A random substitutional alloy of V₅SSe₃ (I4/m, #87) was studied in r²SCAN (remark: The cell didn't keep the structure that is given, since the atoms of one kind of site moved 0.16 Å together, so its values are those of a distorted form), where its volume per atom equals 17.9 Å3/atom.
Within r²SCAN, a random substitutional alloy of Cu₃AsS₃.₅₈₃Se₀.₄₁₇ (I-42m, #121) is found to have a volume per atom of 18.4 Å3/atom.